Simulation summary

HfCo6Ge6 in P6/mmm was studied in PET-MAD-S 1.6 (machine-learned potential), where its V/N equals 12.8 Å3/atom.